Computed values

r²SCAN run on NiAu [P4/nmm] finished: ε″ (interband, 3 eV) = 9.2, ε″ (interband, 5 eV) = 5.7
r²SCAN run on Cu₂PdAl [F4̄3m] finished: ε″ (interband, 3 eV) = 4.2, ε″ (interband, 5 eV) = 6.2
r²SCAN run on ScPd₆Al₅ [Cmmm] finished: ε″ (interband, 3 eV) = 8.8, ε″ (interband, 5 eV) = 7.6
r²SCAN run on Zr3C2 [C2/m] finished: ε″ (interband, 0.5 eV) = 19, ε″ (interband, 0.75 eV) = 20, ε″ (interband, 1 eV) = 22, ε″ (interband, 1.25 eV) = 20, ε″ (interband, 1.5 eV) = 17, ε″ (interband, 2 eV) = 14
r²SCAN run on HfRhAu₂ [Cmcm] finished: ε″ (interband, 0.5 eV) = 25, ε″ (interband, 0.75 eV) = 25, ε″ (interband, 1 eV) = 28, ε″ (interband, 1.25 eV) = 27, ε″ (interband, 1.5 eV) = 26, ε″ (interband, 2 eV) = 24
r²SCAN run on Ba2Pd3PtSn4 [P-4m2] finished: ε″ (interband, 3 eV) = 5.2, ε″ (interband, 5 eV) = 6.7
r²SCAN run on LaRhSi [P4/nmm] finished: ε″ (interband, 0.5 eV) = 23, ε″ (interband, 0.75 eV) = 46, ε″ (interband, 1 eV) = 41, ε″ (interband, 1.25 eV) = 28, ε″ (interband, 1.5 eV) = 26, ε″ (interband, 2 eV) = 13
r²SCAN run on La2Cu4AuSi3 [P-4m2] finished: ε″ (interband, 3 eV) = 12, ε″ (interband, 5 eV) = 8.1
r²SCAN run on La₃MgIn₁₂ [P4/mmm] finished: ε″ (interband, 3 eV) = 8.3, ε″ (interband, 5 eV) = 5.5
r²SCAN run on FeNi₆Rh [P6̄m2] finished: ε″ (interband, 0.5 eV) = 61, ε″ (interband, 0.75 eV) = 39, ε″ (interband, 1 eV) = 43, ε″ (interband, 1.25 eV) = 47, ε″ (interband, 1.5 eV) = 41, ε″ (interband, 2 eV) = 31
r²SCAN run on SrAuCd [Pnma] finished: ε″ (interband, 0.5 eV) = 65, ε″ (interband, 0.75 eV) = 44, ε″ (interband, 1 eV) = 31, ε″ (interband, 1.25 eV) = 22, ε″ (interband, 1.5 eV) = 17, ε″ (interband, 2 eV) = 15
r2SCAN+rVV10 run on BaCaBi [P4/nmm] finished: ε″ (interband, 3 eV) = 12, ε″ (interband, 5 eV) = 5.9
r²SCAN run on UCo₄B [P6/mmm] finished: ε″ (interband, 3 eV) = 19, ε″ (interband, 5 eV) = 8.3
r²SCAN run on Hf₆WBi₂ [P6̄2m] finished: ε″ (interband, 0.5 eV) = 59, ε″ (interband, 0.75 eV) = 40, ε″ (interband, 1 eV) = 44, ε″ (interband, 1.25 eV) = 31, ε″ (interband, 1.5 eV) = 23, ε″ (interband, 2 eV) = 20
r²SCAN run on NiSiAsP₂ [Cm] finished: ε″ (interband, 0.5 eV) = 8.3, ε″ (interband, 0.75 eV) = 18, ε″ (interband, 1 eV) = 17, ε″ (interband, 1.25 eV) = 15, ε″ (interband, 1.5 eV) = 9.8, ε″ (interband, 2 eV) = 13
r²SCAN run on MgNiIn₅ [P4/mmm] finished: ε″ (interband, 3 eV) = 12, ε″ (interband, 5 eV) = 2.5